Relaxed structures from a DFT study of InAs (F-43m); in tension along [210]

They can include metastable forms, forms that only their symmetry keeps from distorting, and reference structures, such as a clean host or a free molecule. Many lattices were held, and may come from another functional.

The crystal (InAs), relaxed in r2SCAN with its tensile strain held at 1% and its other strains free:
{"group": "C2", "cell": {"a": 6.102, "b": 6.085, "c": 4.322, "beta": 134.49}, "sites": [["As", "2b", 0, 0.7494, 0.5], ["In", "2a", 0, 0.0006, 0]]}

The crystal (InAs), relaxed in r2SCAN with its tensile strain held at 2.5% and its other strains free:
{"group": "C2", "cell": {"a": 6.101, "b": 6.04, "c": 4.327, "beta": 133.79}, "sites": [["As", "2a", 0, 0.7485, 0], ["In", "2b", 0, 0.0015, 0.5]]}

The crystal (InAs), relaxed in r2SCAN with its tensile strain held at 5% and its other strains free:
{"group": "C2", "cell": {"a": 6.104, "b": 5.967, "c": 4.337, "beta": 132.65}, "sites": [["As", "2a", 0, 0.7471, 0], ["In", "2b", 0, 0.0029, 0.5]]}

The crystal (InAs), relaxed in r2SCAN with its tensile strain held at 7.5% and its other strains free:
{"group": "C2", "cell": {"a": 6.123, "b": 5.89, "c": 4.345, "beta": 131.59}, "sites": [["As", "2a", 0, 0.7457, 0], ["In", "2b", 0, 0.0043, 0.5]]}

The crystal (InAs), relaxed in r2SCAN with its tensile strain held at 10% and its other strains free:
{"group": "C2", "cell": {"a": 6.155, "b": 5.811, "c": 4.353, "beta": 130.58}, "sites": [["As", "2b", 0, 0.7441, 0.5], ["In", "2a", 0, 0.0059, 0]]}

The crystal (InAs), relaxed in r2SCAN with its tensile strain held at 12.5% and its other strains free:
{"group": "C2", "cell": {"a": 6.2, "b": 5.722, "c": 4.362, "beta": 129.65}, "sites": [["As", "2b", 0, 0.7426, 0.5], ["In", "2a", 0, 0.0074, 0]]}

The crystal (InAs), relaxed in r2SCAN with its tensile strain held at 15% and its other strains free:
{"group": "C2", "cell": {"a": 6.265, "b": 5.623, "c": 4.371, "beta": 128.83}, "sites": [["As", "2b", 0, 0.7409, 0.5], ["In", "2a", 0, 0.0091, 0]]}

The crystal (InAs), relaxed in r2SCAN with its tensile strain held at 17.5% and its other strains free:
{"group": "C2", "cell": {"a": 6.337, "b": 5.511, "c": 4.381, "beta": 128.06}, "sites": [["As", "2b", 0, 0.7391, 0.5], ["In", "2a", 0, 0.0109, 0]]}

The crystal (InAs), relaxed in r2SCAN with its tensile strain held at 20% and its other strains free:
{"group": "C2", "cell": {"a": 6.422, "b": 5.391, "c": 4.388, "beta": 127.36}, "sites": [["As", "2a", 0, 0.7369, 0], ["In", "2b", 0, 0.0131, 0.5]]}

The crystal (InAs), relaxed in r2SCAN with its tensile strain held at 25% and its other strains free:
{"group": "C2", "cell": {"a": 6.606, "b": 5.103, "c": 4.399, "beta": 126.08}, "sites": [["As", "2b", 0, 0.731, 0.5], ["In", "2a", 0, 0.019, 0]]}

The crystal (InAs), relaxed in r2SCAN with its tensile strain held at 27.5% and its other strains free:
{"group": "C2", "cell": {"a": 6.75, "b": 4.752, "c": 4.373, "beta": 125.62}, "sites": [["As", "2a", 0, 0.718, 0], ["In", "2b", 0, 0.032, 0.5]]}

The crystal (InAs), relaxed in r2SCAN with its tensile strain held at 26.25% and its other strains free:
{"group": "C2", "cell": {"a": 6.674, "b": 4.949, "c": 4.391, "beta": 125.84}, "sites": [["As", "2b", 0, 0.7259, 0.5], ["In", "2a", 0, 0.0241, 0]]}

The crystal (InAs), relaxed in r2SCAN with its tensile strain held at 24.04% and its other strains free:
{"group": "C2", "cell": {"a": 6.577, "b": 5.132, "c": 4.397, "beta": 126.36}, "sites": [["As", "2a", 0, 0.7313, 0], ["In", "2b", 0, 0.0187, 0.5]]}

The crystal (InAs), relaxed in r2SCAN with its tensile strain held at 22.5% and its other strains free:
{"group": "C2", "cell": {"a": 6.509, "b": 5.245, "c": 4.393, "beta": 126.68}, "sites": [["As", "2b", 0, 0.7337, 0.5], ["In", "2a", 0, 0.0163, 0]]}

The crystal (InAs), relaxed in PBEsol with its tensile strain held at 1% and its other strains free:
{"group": "C2", "cell": {"a": 6.079, "b": 6.06, "c": 4.306, "beta": 134.5}, "sites": [["As", "2b", 0, 0.7494, 0.5], ["In", "2a", 0, 0.0006, 0]]}

The crystal (InAs), relaxed in PBEsol with its tensile strain held at 2.5% and its other strains free:
{"group": "C2", "cell": {"a": 6.077, "b": 6.016, "c": 4.311, "beta": 133.79}, "sites": [["As", "2b", 0, 0.7485, 0.5], ["In", "2a", 0, 0.0015, 0]]}

The crystal (InAs), relaxed in PBEsol with its tensile strain held at 5% and its other strains free:
{"group": "C2", "cell": {"a": 6.077, "b": 5.944, "c": 4.318, "beta": 132.63}, "sites": [["As", "2a", 0, 0.747, 0], ["In", "2b", 0, 0.003, 0.5]]}

The crystal (InAs), relaxed in PBEsol with its tensile strain held at 7.5% and its other strains free:
{"group": "C2", "cell": {"a": 6.098, "b": 5.866, "c": 4.327, "beta": 131.57}, "sites": [["As", "2b", 0, 0.7454, 0.5], ["In", "2a", 0, 0.0046, 0]]}

The crystal (InAs), relaxed in PBEsol with its tensile strain held at 10% and its other strains free:
{"group": "C2", "cell": {"a": 6.123, "b": 5.779, "c": 4.334, "beta": 130.53}, "sites": [["As", "2b", 0, 0.7438, 0.5], ["In", "2a", 0, 0.0062, 0]]}

The crystal (InAs), relaxed in PBEsol with its tensile strain held at 12.5% and its other strains free:
{"group": "C2", "cell": {"a": 6.17, "b": 5.683, "c": 4.345, "beta": 129.61}, "sites": [["As", "2a", 0, 0.742, 0], ["In", "2b", 0, 0.008, 0.5]]}

The crystal (InAs), relaxed in PBEsol with its tensile strain held at 15% and its other strains free:
{"group": "C2", "cell": {"a": 6.229, "b": 5.577, "c": 4.353, "beta": 128.76}, "sites": [["As", "2b", 0, 0.7401, 0.5], ["In", "2a", 0, 0.0099, 0]]}

The crystal (InAs), relaxed in PBEsol with its tensile strain held at 17.5% and its other strains free:
{"group": "C2", "cell": {"a": 6.308, "b": 5.456, "c": 4.366, "beta": 128.05}, "sites": [["As", "2a", 0, 0.738, 0], ["In", "2b", 0, 0.012, 0.5]]}

The crystal (InAs), relaxed in PBEsol with its tensile strain held at 22.5% and its other strains free:
{"group": "C2", "cell": {"a": 6.525, "b": 5.026, "c": 4.376, "beta": 126.92}, "sites": [["As", "2a", 0, 0.7276, 0], ["In", "2b", 0, 0.0224, 0.5]]}

The crystal (InAs), relaxed in PBEsol with its tensile strain held at 21.25% and its other strains free:
{"group": "C2", "cell": {"a": 6.45, "b": 5.184, "c": 4.377, "beta": 127.09}, "sites": [["As", "2a", 0, 0.732, 0], ["In", "2b", 0, 0.018, 0.5]]}

The crystal (InAs), relaxed in PBEsol with its tensile strain held at 20% and its other strains free:
{"group": "C2", "cell": {"a": 6.395, "b": 5.291, "c": 4.375, "beta": 127.37}, "sites": [["As", "2b", 0, 0.7344, 0.5], ["In", "2a", 0, 0.0156, 0]]}

The crystal (InAs), relaxed in RPBE with its tensile strain held at 1% and its other strains free:
{"group": "C2", "cell": {"a": 6.249, "b": 6.231, "c": 4.425, "beta": 134.51}, "sites": [["As", "2a", 0, 0.7495, 0], ["In", "2b", 0, 0.0005, 0.5]]}

The crystal (InAs), relaxed in RPBE with its tensile strain held at 2.5% and its other strains free:
{"group": "C2", "cell": {"a": 6.248, "b": 6.193, "c": 4.43, "beta": 133.8}, "sites": [["As", "2b", 0, 0.7487, 0.5], ["In", "2a", 0, 0.0013, 0]]}

The crystal (InAs), relaxed in RPBE with its tensile strain held at 5% and its other strains free:
{"group": "C2", "cell": {"a": 6.254, "b": 6.124, "c": 4.44, "beta": 132.68}, "sites": [["As", "2b", 0, 0.7475, 0.5], ["In", "2a", 0, 0.0025, 0]]}

The crystal (InAs), relaxed in RPBE with its tensile strain held at 7.5% and its other strains free:
{"group": "C2", "cell": {"a": 6.27, "b": 6.055, "c": 4.448, "beta": 131.59}, "sites": [["As", "2a", 0, 0.7462, 0], ["In", "2b", 0, 0.0038, 0.5]]}

The crystal (InAs), relaxed in RPBE with its tensile strain held at 10% and its other strains free:
{"group": "C2", "cell": {"a": 6.302, "b": 5.986, "c": 4.455, "beta": 130.58}, "sites": [["As", "2b", 0, 0.745, 0.5], ["In", "2a", 0, 0.005, 0]]}

The crystal (InAs), relaxed in RPBE with its tensile strain held at 12.5% and its other strains free:
{"group": "C2", "cell": {"a": 6.343, "b": 5.913, "c": 4.462, "beta": 129.61}, "sites": [["As", "2a", 0, 0.7438, 0], ["In", "2b", 0, 0.0062, 0.5]]}

The crystal (InAs), relaxed in RPBE with its tensile strain held at 15% and its other strains free:
{"group": "C2", "cell": {"a": 6.396, "b": 5.833, "c": 4.469, "beta": 128.71}, "sites": [["As", "2a", 0, 0.7424, 0], ["In", "2b", 0, 0.0076, 0.5]]}

The crystal (InAs), relaxed in RPBE with its tensile strain held at 17.5% and its other strains free:
{"group": "C2", "cell": {"a": 6.456, "b": 5.747, "c": 4.476, "beta": 127.85}, "sites": [["As", "2b", 0, 0.7411, 0.5], ["In", "2a", 0, 0.0089, 0]]}

The crystal (InAs), relaxed in RPBE with its tensile strain held at 20% and its other strains free:
{"group": "C2", "cell": {"a": 6.528, "b": 5.653, "c": 4.481, "beta": 127.06}, "sites": [["As", "2b", 0, 0.7395, 0.5], ["In", "2a", 0, 0.0105, 0]]}

The crystal (InAs), relaxed in RPBE with its tensile strain held at 22.5% and its other strains free:
{"group": "C2", "cell": {"a": 6.601, "b": 5.552, "c": 4.485, "beta": 126.28}, "sites": [["As", "2b", 0, 0.7378, 0.5], ["In", "2a", 0, 0.0122, 0]]}

The crystal (InAs), relaxed in RPBE with its tensile strain held at 25% and its other strains free:
{"group": "C2", "cell": {"a": 6.684, "b": 5.435, "c": 4.487, "beta": 125.56}, "sites": [["As", "2b", 0, 0.7357, 0.5], ["In", "2a", 0, 0.0143, 0]]}

The crystal (InAs), relaxed in RPBE with its tensile strain held at 30% and its other strains free:
{"group": "C2", "cell": {"a": 6.89, "b": 5.058, "c": 4.48, "beta": 124.33}, "sites": [["As", "2b", 0, 0.726, 0.5], ["In", "2a", 0, 0.024, 0]]}

The crystal (InAs), relaxed in RPBE with its tensile strain held at 27.5% and its other strains free:
{"group": "C2", "cell": {"a": 6.779, "b": 5.299, "c": 4.488, "beta": 124.91}, "sites": [["As", "2b", 0, 0.733, 0.5], ["In", "2a", 0, 0.017, 0]]}
